First-principles data

We ran r2SCAN meta-GGA on Cu3TaSe3S (R3m) and found that its square root of the c-axis mean-square displacement (MSD) of S at 298 K is 0.091 Å and its u_rms,⊥c(S, 298 K) is 0.105 Å.
We ran r2SCAN meta-GGA on SrCuO2(O2) (P-1) and found that its average volume per atom is 13.2 Å^3/atom.
We ran r2SCAN+rVV10 on WTeSe (P-6m2) and found that its phonon cutoff frequency is 297 cm-1, its mean phonon frequency is 165 cm-1, its first-moment Debye temperature is 317 K, its largest phonon band gap is 0 cm-1, its ZPE is 30.8 meV per atom and its mass-specific isochoric heat capacity at 298 K is 0.181 J g⁻¹ K⁻¹.
When LiAsSe2 (Cc) is calculated with r2SCAN meta-GGA, the second-order elastic constant C11 is 46.7 GPa, the second-order elastic constant C12 is 7.9 GPa, the second-order elastic constant C13 is 13.5 GPa, the second-order elastic constant C22 is 48.8 GPa, the second-order elastic constant C23 is 7.8 GPa and the second-order elastic constant C33 is 46.2 GPa.